Computed values

According to r²SCAN+rVV10, ordered Cs0.25Na0.75InTe2 (space group P4/mcc) has a bulk modulus of 22 GPa.

According to r2SCAN, Hg2Ag2SiSeS4 (space group C2) has a formation energy of -0.36 eV per atom.

According to r2SCAN, ZrGeO4 (space group I41/a) has an electron mass in the lightest direction of 0.92 mₑ, an electron mass in the heaviest direction of 3.68 mₑ, an electrons' distance to the next band at their edge of 0.51 eV, an electrons' least distance to the next band, among the states near their edge of 0.35 eV, a distance from the electrons' edge to the other spin's of 0.00 eV and a hole mass in the lightest direction of 2.29 mₑ.

According to r2SCAN, the (110) surface of Zn32S31 (space group P-43m) has a surface energy of 0.51 J/m².

According to r2SCAN, a (0 1 1)-oriented PtPbCl4 surface (space group Cmc21) (remark: may be polar) has a surface energy of 0.16 J/m².

According to r2SCAN, HfMgLu2O6 (space group P21/c) has a calculated band gap of 5.60 eV.

According to r2SCAN, ScGe4Te2 (space group R-3m) has a shear modulus of 23 GPa and a Young's modulus of 60 GPa.

At the r2SCAN level, ZrAgRbSeS2 (space group Cmcm) shows an electronic permittivity by r2SCAN of 7.04.

According to r2SCAN, a V_Si⁰ center in Si7N8 (space group Imm2) (Si-rich) has a formation energy of 2.66 eV.

At the r²SCAN+rVV10 level, AgMg3PdP3O12 (space group C2/c) shows a bulk modulus of 130 GPa.

According to r²SCAN+rVV10, Nb2SnS6 (space group P-3m1) has a volume of 20.7 Å³ per atom.

At the r2SCAN level, a (11-21)-oriented Sc2B3C surface (space group P6/mmm) shows a surface energy of 2.55 J/m².

According to HSE06+D3, a V_Se⁰ center in MoSe2 (space group R3m) has a change of the net moment by a vacancy of 0.00 μB.

At the HSE06 level, Cu3LiSiSe4 (space group Pnma) shows a calculated band gap of 1.67 eV.

According to r2SCAN, Hf3O (space group Cmmm) has a magnetic moment of 0.00 μB per atom.

According to r2SCAN, ReBiO4 (space group Cmcm) has a shear modulus of 70 GPa and a Young's modulus of 181 GPa.

At the r2SCAN level, AlCo5Te2 (space group I4/mmm) (remark: the magnetic order is undecided) shows a largest atomic moment of 2.06 μB, a magnetisation of 0.55 T, a size of the spin polarisation at Fermi level of 39 % and a lead of parallel spins over the best other order of 0.0 meV per magnetic atom.

Measurements on SiO2 (P3221) find a shear modulus of 45 GPa (quartz) and a Young's modulus of 76 GPa (quartz, single crystal, whisker, along whisker axis). According to r²SCAN+rVV10, alpha-quartz SiO2 (space group P3221) has a shear modulus of 45 GPa and a Young's modulus of 100 GPa.

According to r2SCAN, a (0 0 1)-oriented Ti2C surface (space group I41/amd) has a surface energy of 2.12 J/m².

According to r2SCAN, a (0 1 0)-oriented Pt2NiZr3 surface (space group Cmcm) (treated as non-magnetic) has a surface energy of 1.66 J/m².

According to r²SCAN+rVV10, TiSi6B4H16F24 (space group C2) has a volume of 12.2 Å³ per atom.

At the r2SCAN level, In3Rh5 (space group Cmmm) shows a shear modulus of 57 GPa and a Young's modulus of 155 GPa.

According to r²SCAN+U+rVV10, a (1 1 0)-oriented CrNaF6 surface (space group P-1) has a surface energy of 0.24 J/m².

According to r2SCAN, a (0 1 1)-oriented Al7In5S18 surface (space group P1) has a surface energy of 0.49 J/m².

At the r2SCAN level, a (2 1 1)-oriented Sn2ZnBeAs4 surface (space group I-4) shows a surface energy of 0.74 J/m².

According to r²SCAN+DMFT at 600 K with a fixed double counting, CsCl-type RhFe (double counting: fixed, kelvin: 600) has a magnetic ions' share of the states at the poorer edge of the gap by DMFT, taken as 0 if there is no gap or a wide band sets it of 0.00 %.

According to r2SCAN, a (2 0 -1)-oriented Sr12Tl10O17 surface (space group C2/m) has an ionization energy of 5.31 eV.

At the r2SCAN level, a (1 2 2)-oriented Ti4Sr4O11 surface (space group Amm2) shows a surface energy of 1.23 J/m².

According to HSE06, NbMg5LiO8 (space group Immm) has a magnetic moment of 0.00 μB per atom.

According to PBEsol, Ta2HfSiB4 (space group P-6m2) has a density of 11.55 g/cm³, an energy above competing phases of 69 meV/atom and a states at Fermi level of 0.30 per eV per atom.

According to HSE06, Ta2Zn2NF11 (space group I4/mmm) has a volume of 15.8 Å³ per atom.

According to r²SCAN+rVV10, Th2HfSe6 (space group P-31m) has a calculated band gap of 1.95 eV.